Computed values

At the optB88-vdW//r2SCAN+rVV10 level, the reaction [C5H4N]* + Mo(CO)6 → [C5H4N]Mo(CO)5* + CO at a full inhibitor layer of pyridine (bound by pyridine → C5H4N* + ½ H2; 4.7 per nm²), less one molecule per cell, on bare tungsten(110) (1.48 nm² supercell) (remark: not checked against measurements; other bonds change too) shows a reaction energy including product desorption, relative to the separated reactants of -0.79 eV.
According to transition-state theory on rev-vdW-DF2//r2SCAN+rVV10, the reaction [C4H9O3P]H* + Hf(MeCp)2Me(OMe) → [C4H9O3P]Hf(MeCp)2(OMe)* + CH4 (Hf(MeCp)2Me(OMe) = methoxo(methyl)bis(methylcyclopentadienyl)hafnium) at a full inhibitor layer of butylphosphonic acid (bound by BuPO3H2 → PC4H10O3* + ½ H2; 5.4 per nm²) on bare copper(111) (1.48 nm² supercell, gas pressure 10 Pa) (remark: not checked against measurements; from a constrained structure, not a true saddle; with estimated vibrations) has a log k (base 10, k in s⁻¹) for the surface reaction from the adsorbed state at 250 °C of -35.8.
According to harmonic transition-state theory on rev-vdW-DF2, CH3CNCH* dissociation to CH2CNCH* + H* on the IrAl(110) surface exposing both Al and Ir (remark: this method missed its lab check on barriers) has a base-10 logarithm of the forward reaction rate constant in s⁻¹ at 200 °C of 1.9, a base-10 logarithm of the forward reaction rate constant in s⁻¹ at 300 °C of 3.7, a base-10 logarithm of the forward reaction rate constant in s⁻¹ at 400 °C of 5.0 and a lg(k_rev/s⁻¹) at 300 °C, site-normalised, unit coverages of 5.0.
At the r2SCAN level, a doubly H-occupied O vacancy in amorphous indium gallium oxide (In/Ga = 3/1) (remark: a learned potential made the glass; not checked against measurements) shows a standard deviation over sites of the reaction energy per H for filling the vacancy from H2 gas, charge state 0 empty and 0 filled, Fermi level at the CBM of 0.06 eV and a standard deviation over sites of the reaction energy per H for filling the vacancy from H2 gas, charge state +2 empty and 0 filled, Fermi level at the CBM of 0.32 eV.
At the rev-vdW-DF2 level, the reaction SiOC(CH3)(CHC(CH3)(O))* → acac* + Si* on Ni/Si-terminated NiSi(010) (axes b < a < c) (acac: acetylacetonate) (remark: not checked against measurements) shows an energy of reaction with all species adsorbed separately of -0.51 eV.
According to ωB97M(2) with measured sublimation enthalpies, the reaction Rh(acac)3(g) + 9 H2O(g) → Rh(s) + 15 CO(g) + 39/2 H2(g) (acac: acetylacetonate) (remark: the same calculation in ωB97M-V missed its lab check) has a heat of reaction at 298 K (ΔH) of 16.92 eV.
According to HSE06-D3(BJ)//r2SCAN+rVV10, the etch step *GaCl2 + *N + HF(g) + HF(g) → *GaCl2-F + *N-H + HF(g) (HF splitting its H-F bond over GaCl2 and N, with a second HF as the proton's relay) on GaN(0001), with three Cl for every four top Ga atoms (1.05 nm² cell) (remark: not checked against measurements; a higher saddle may lie on the way; other bonds change too; the polar slab has an unscreened field; the saddle covers only a later part of the step) has a ΔE‡ relative to the adsorbed state of 1.88 eV, an energy of the TS referenced to the separated reactants of 0.99 eV and an E_a,overall (largest rise from any state to a later one, incl. desorption) of 1.88 eV.
According to LDA, Hf0.5Zr0.5O2:Y (Pca2₁, 12.5% cation-site substitution, 3.12% of O sites vacant for charge balance) ((111) film, -2% biaxial strain, Hf14Zr14Y4O62 SQS cell, single domain, axis 1 = long axis, axis 3 ∥ P (fluorite reference)) (remark: not checked against measurements) has an e33 of -1.23 C/m2, an e31 of 0.25 C/m2, an e32 of -1.14 C/m2, an e15 of 0.23 C/m2 and an e24 of 0.84 C/m2.